Simulation summary

Q: What does RPBE//rev-vdW-DF2 give for SiH4* → SiH3* + H* on Mo(110) precovered with 1.7 (CH3)3CN/nm² (slab cell with a surface area of 1.75 nm²) (remark: an adsorbed state may be short-lived; no saddle was found on the path; the top lies below the separated reactants or products)?
A: The energy of the highest point on the proposed reaction path with respect to the isolated adsorbed products is 0.36 eV.

Task: estimate the r2SCAN+rVV10//rev-vdW-DF2 result for Si2H6* dissociation to SiH3SiH2* and H* on N(CH3)2-precovered (3.7 nm⁻²), Si-terminated C54-TiSi2(111) (slab cell with a surface area of 1.36 nm²) (remark: the same calculation in rev-vdW-DF2 missed its lab check on clean surfaces' barriers; the layer rearranges into a higher form than its reference, and a lower one may exist; the barrier may be far too high, as the top wasn't joined to the reactant; no saddle, as the path falls straight to the products).
Answer: energy of the highest point on the proposed reaction path with respect to the isolated adsorbed products 1.25 eV and E_max(proposed path) − E(gas-phase reactant) 0.52 eV

Q: What does rev-vdW-DF2 give for the elementary step Al(CH3)3* → Al(CH3)2* + CH3* over the Al/Ni termination of NiAl(110) after deposition of 12.8 Al atoms per nm² (slab cell with a surface area of 0.94 nm²) (remark: this method missed its lab check on clean surfaces' barriers; an adsorbed state may be short-lived; the surface itself rearranges; no saddle, as the path falls straight to the products; a reactant or product has no intact minimum)?
A: The energy of the highest point on the proposed reaction path with respect to the isolated adsorbed products is 0.10 eV.